Calculated properties

compound  symmetry  system  theory  remark  ΔE_sub [eV]
GaAl4As3Sb2  Cm, #8  Si on the Sb site (site 1 of 2), 1 out of 6  optB88-vdW  doubtful: it includes the strain energy of another functional's geometry  0.82
ditungsten carbide (W2C)  P-31m, #162  N on the C site (site 1 of 2), 1 out of 9  PET-MAD-S 1.6 (machine-learned potential)  -  -0.34
In  I-43m  Sn substituting for In (site 1 of 4), 1 in 29  PBE  -  0.13
NbTa3O8  P4/mmm, #123  In on the Nb site, 1 out of 4  RPBE  doubtful: it includes the strain energy of another functional's geometry  -1.28
BaSrNb2O6  I4/mmm, #139  N on the O site, 1 out of 18  MACE-MPA-0 (machine-learned potential)  -  2.66
NiSi2  Fm-3m  Sb substituting for Si, 1 in 16  PBE  -  1.72
SnGe9  R3m, #160  In on the Sn site, 1 out of 4  PET-OMat-S (machine-learned potential)  -  0.30
InGaO3  R32, #155  Zn on the In site, 1 out of 8  PBE  -  2.05
Zr3NbN4  Cmmm, #65  F on the N site (next to 1 Nb and 5 Zr), 1 out of 16  PBEsol  -  0.44
Al4PAs2Sb  Pmm2, #25  Se on the P site, 1 out of 4  MACE-MPA-0 (machine-learned potential)  -  0.05
Zr3GeO8  I-42m  Nb substituting for Zr (4-fold site), 1 in 6  PBE  -  3.25
CoNiSi4  P4/nmm, #129  Ga on the Si site (next to 2 Co, 2 Ni and 6 Si), 1 out of 32  PET-OMat-S (machine-learned potential)  -  0.31